Simulation summary

Task: estimate the r²SCAN result for an O atom (bonded to 2 In and 1 Ga; 3.86 Å from the defect) at interstitial H (charge +1; as a hydroxyl; nearest metals In at 2.7 Å, In at 2.7 Å, Ga at 2.8 Å, In at 2.8 Å and In at 2.9 Å) in amorphous InGaO_x (In/Ga = 1/1) (remark: such values missed their lab check; a learned potential made the glass; includes a lasting rearrangement of the glass).
Answer: oxygen-17 quadrupolar coupling C_Q 4.84 MHz and quadrupolar asymmetry parameter η$_{Q}$ 0.77

Q: What does PBE0-D3(BJ)//ωB97X-D3(BJ) give for the gas-phase dissociative ionization e⁻ + StBu → (CH3)2CS + CH3⁺ + 2 e⁻ (parent molecule: tert-butanethiyl radical) (remark: not checked against measurements)?
A: The thermodynamic threshold (T = 0 K) is 11.40 eV.

Q: What does LAK on r2SCAN geometries give for a Zn atom (bonded to 4 O and 1 H; to 5 O without the defect; 1.73 Å from the defect) at an O vacancy holding two H (charge +2; as one H on metal and a hydroxyl; the missing O was bonded to 2 In and 2 Zn; nearest metals Zn at 1.8 Å, Zn at 2.3 Å, In at 2.5 Å, In at 2.6 Å and Zn at 2.8 Å) in amorphous InZnO_x (In/Zn = 1/3) (remark: such values missed their lab check; a learned potential made the glass)?
A: The ⁶⁷Zn C_Q is 15.3 MHz.

Q: What does binary-encounter-Bethe (BEB) theory on Hartree-Fock orbitals with an ωB97M-V threshold give for gaseous ZrMe3 (name: trimethylzirconium) (remark: not checked against measurements; Hartree-Fock's electronic state may differ from DFT's)?
A: The total ionisation cross section σ$_{ion}$ for 50 eV electrons is 14.3 Å², the total ionisation cross section σ$_{ion}$ for 70 eV electrons is 14.7 Å², the total ionisation cross section σ$_{ion}$ for 100 eV electrons is 14.1 Å², the total ionisation cross section σ$_{ion}$ for 200 eV electrons is 10.9 Å², the total ionisation cross section σ$_{ion}$ for 500 eV electrons is 6.26 Å² and the total ionisation cross section σ$_{ion}$ for 1000 eV electrons is 3.77 Å².